Calculated properties

crystal & system & method & remark & result \\
\hline
a free-standing (011) film of 8 cation layers cut from polar orthorhombic (Pca21) Hf0.5Zr0.5O2 & polar axis c, Hf and Zr in alternate planes, with 2 × (O replaced by 2 F) on each face per 37 Å² cell & one-shot HSE06 on r2SCAN+rVV10 orbitals and geometries & not checked against measurements; the k-mesh can miss a band edge & ionisation energy (polarization's positive face) 8.97 eV; ionisation energy (polarization's negative face) 10.63 eV; electron affinity (polarization's positive face) 4.32 eV; electron affinity (polarization's negative face) 5.98 eV; theoretical band gap (counting any surface states) 4.65 eV \\
Pca2_1 ZrO2 (110) slab in vacuum (8 cation layers) & polar axis c, with 1 × (O replaced by NH) on each face per 37 Å² cell & HSE06 on r2SCAN+rVV10 geometries & not checked against measurements; sensitive to the arrangement of H; the k-mesh can miss a band edge & ionisation energy (mean of both faces) 6.06 eV; electron affinity (mean of both faces) 1.30 eV; theoretical band gap (counting any surface states) 4.76 eV \\